DFT results

Compound & Case & Theory & Remark & Result \\
\hline
amorphous HfO$_2$ surface with an OH density of 6.7 nm⁻² & reaction O-H* + SiMe2(C2H4CF3)(NMe2) → O-SiMe2(C2H4CF3)* + HNMe2 (SiMe2(C2H4CF3)(NMe2) = (dimethylamino)dimethyl(3,3,3-trifluoropropyl)silane), 1.19 nm² slab cell, gas phase at 10 Pa & transition-state theory on ωB97M-V//r2SCAN+rVV10 & r2SCAN+rVV10 missed its lab check on sticking probabilities; a higher saddle may lie on the way; an upper limit; one patch of a glass that a learned potential made & Arrhenius activation energy of the reaction from the adsorbed state (250 °C) 1.05 eV; log10 of the rate constant of the reaction from the adsorbed state in s⁻¹ (250 °C) 2.0; log10 of the reaction probability per collision (250 °C) -4.8 \\
dehydrated amorphous SiO$_2$ with 1.4 free OH groups per nm² and strained, exposed Si atoms & reaction O-H* + Mo(PhEt)2 → O-Mo(PhEt)(PhEt·H)* (Mo(PhEt)2 = bis(ethylbenzene)molybdenum), 1.45 nm² slab cell, gas phase at 10 Pa & transition-state theory on r2SCAN+rVV10 & this method missed its lab check on sticking probabilities; a lower path may exist; one patch of a glass that a learned potential made; the product can fall back, so it assumes a further step that takes 1 s; the slab has a lower form; with estimated vibrations & log10 of the net rate per site in s⁻¹, ignoring competing reactions (150 °C) -8.9; log10 of the net rate per site in s⁻¹, ignoring competing reactions (250 °C) -9.5; log10 of the net rate per site in s⁻¹, ignoring competing reactions (350 °C) -10.3; log10 of the net rate per site in s⁻¹, ignoring competing reactions (450 °C) -10.8 \\
clean (111) surface of copper & reaction HfCl4 → HfCl3* + Cl* at a full inhibitor layer of 1-hexene (bound by BuCHCH2 → C6H11* + ½ H2; 2.7 per nm²), less one molecule per cell,, 1.48 nm² slab cell, gas phase at 10 Pa & transition-state theory on optB88-vdW//r2SCAN+rVV10 & not checked against measurements; the inhibitors move aside, over an unknown barrier; with estimated vibrations & Arrhenius activation energy of the reaction from the adsorbed state (250 °C) 0.25 eV; log10 of the rate constant of the reaction from the adsorbed state in s⁻¹ (250 °C) 10.7; log10 of the reverse rate constant in s⁻¹ (250 °C) 12.4; log10 of the forward rate per site in s⁻¹, ignoring the reverse reaction (250 °C) 4.1 \\
W(110) with a (2×1) array of threefold-coordinated O adatoms at a coverage of 0.5 ML & reaction Mo(CO)6 → Mo(CO)5* + CO*, slab cell with a surface area of 1.13 nm² & optB88-vdW//r2SCAN+rVV10 & r2SCAN+rVV10 missed its lab check on barriers; a bond of the adsorbed molecule is much longer than in the gas & activation barrier (from the adsorbed state) 0.30 eV \\
bare C54-TiSi2(001) & reaction C4H9S* → C4H9* + S* at a full inhibitor layer of butanethiol (bound by BuSH → C4H9S* + H*; 5.1 per nm²), 1.57 nm² cell & transition-state theory on optB88-vdW//r2SCAN+rVV10 & r2SCAN+rVV10 missed its lab check on layers' densities and losses; the loss may only thin the layer; the product can fall back, so it assumes a further step that takes 1 s; the products may lie far above their lowest places; the slab has a lower form; with estimated vibrations & log10 of the net rate per site in s⁻¹, ignoring competing reactions (150 °C) -5.4; log10 of the net rate per site in s⁻¹, ignoring competing reactions (250 °C) -4.3; log10 of the net rate per site in s⁻¹, ignoring competing reactions (350 °C) -3.6; log10 of the net rate per site in s⁻¹, ignoring competing reactions (450 °C) -3.1 \\
TiN(111) capped by 1 ML O in the next-layer N positions, with one in three O bearing H & reaction O-H* + Hf(MeCp)2Me2 → O-Hf(MeCp)2Me* + CH4 (Hf(MeCp)2Me2 = dimethylbis(methylcyclopentadienyl)hafnium), 1.62 nm² slab cell, gas phase at 10 Pa & transition-state theory on optB88-vdW//r2SCAN+rVV10 & r2SCAN+rVV10 missed its lab check on sticking probabilities; a higher saddle may lie on the way & log10 of the net rate per site in s⁻¹, ignoring competing reactions (150 °C) 3.7; log10 of the net rate per site in s⁻¹, ignoring competing reactions (250 °C) 2.9; log10 of the net rate per site in s⁻¹, ignoring competing reactions (350 °C) 2.2; log10 of the net rate per site in s⁻¹, ignoring competing reactions (450 °C) 1.7 \\
wurtzite CoO(0001) with 5.7 bridging OH per nm² (a model of cobalt's native oxide) & reaction Ru(tmm)(CO)3 → C7H5O3Ru* + H* (by C-H scission, and then H2O leaves to the gas; Ru(tmm)(CO)3 = tricarbonyl(trimethylenemethane)ruthenium) at a full inhibitor layer of aniline (bound by aniline + OH* → C6H6N* + H2O; 3.6 per nm²), less one molecule per cell,, 1.40 nm² cell & optB88-vdW//r2SCAN+rVV10 & not checked against measurements; other bonds change too; this method nearly closes the oxide's gap & reaction energy (from the separated reactants to the adsorbed products) 0.29 eV; reaction energy (from the separated reactants to the separated products) 0.84 eV \\
amorphous WO3 with 4.1 OH per nm² (a model of tungsten's native oxide), carrying the product of O-H* + Ru(EtCp)(dmpd) → O-Ru(EtCp)* + Hdmpd & reaction Ru(EtCp)* + H2 → RuH* + EtCpH, 1.46 nm² cell & optB88-vdW//r2SCAN+rVV10 & not checked against measurements; one patch of a glass that a learned potential made; the precursor's own reaction is doubtful & reaction energy (from the separated reactants to the adsorbed products) 0.08 eV; reaction energy (from the separated reactants to the separated products, with the surface annealed) 2.60 eV \\
clean (0001) surface of ruthenium & reaction Hf(NMe2)4 → C8H23HfN4* + H* (by C-H scission; Hf(NMe2)4 = tetrakis(dimethylamido)hafnium) at a full inhibitor layer of 1,3-diisopropylimidazol-2-ylidene (bound by IiPr → C9H15N2* + ½ H2; 1.9 per nm²), less one molecule per cell,, slab cell with a surface area of 1.57 nm² & r2SCAN+rVV10 & not checked against measurements; the top may be a constrained point on the way into the layer & transition-state energy (relative to the separated reactants) -0.92 eV; shift of the transition-state energy by the inhibitor (inhibited less uninhibited surface, each at its best site) 2.65 eV \\
silicon (100)-(2×1) surface in which every dimer carries one NH$_2$ group and one hydrogen atom (NH$_2$ always on the same side of the row) & reaction [C4H9S]* + MoCl5 → Cl* + [C4H9S]MoCl4 at a full inhibitor layer of butanethiol (bound by BuSH + NH2* → C4H9S* + NH3; 3.4 per nm²), 1.18 nm² slab cell, gas phase at 10 Pa & transition-state theory on optB88-vdW//r2SCAN+rVV10 & not checked against measurements; with estimated vibrations & log10 of the net rate per site in s⁻¹, ignoring competing reactions (250 °C) -4.8; log10 of the net rate per site in s⁻¹, ignoring competing reactions (400 °C) -4.2; log10 of the net rate per site in s⁻¹, ignoring competing reactions (550 °C) -3.8 \\
amorphous MoO3 with 4.1 OH per nm² (a model of molybdenum's native oxide) & reaction Ru(tmm)(CO)3 → Ru(tmm)(CO)2* + CO (Ru(tmm)(CO)3 = tricarbonyl(trimethylenemethane)ruthenium) at a full inhibitor layer of aniline (bound by aniline + OH* → C6H6N* + H2O; 2.7 per nm²), less one molecule per cell,, 1.46 nm² cell, gas at 10 Pa & transition-state theory on optB88-vdW//r2SCAN+rVV10 & not checked against measurements; from a constrained structure, not a true saddle; one patch of a glass that a learned potential made; with estimated vibrations & Arrhenius activation energy of the reaction from the adsorbed state (250 °C) 1.98 eV; log10 of the rate constant of the reaction from the adsorbed state in s⁻¹ (250 °C) -5.0; log10 of the reaction probability per collision (250 °C) -11.9 \\
Mo(110), with half a layer of O in threefold hollows (2×1) & reaction Hf(NMe2)4 → HfC6H18N3* + C2H6N* (Hf(NMe2)4 = tetrakis(dimethylamido)hafnium) at a full inhibitor layer of butanethiol (bound by BuSH → C4H9S* + ½ H2; 5.0 per nm²), 1.82 nm² cell, gas at 10 Pa & transition-state theory on r2SCAN+rVV10 & not checked against measurements; from a constrained structure, not a true saddle; the final products' energy is unknown; the inhibitors move aside, over an unknown barrier; with estimated vibrations & log10 of the net rate per site in s⁻¹, ignoring competing reactions (150 °C) -72.1; log10 of the net rate per site in s⁻¹, ignoring competing reactions (250 °C) -59.8; log10 of the net rate per site in s⁻¹, ignoring competing reactions (350 °C) -51.4 \\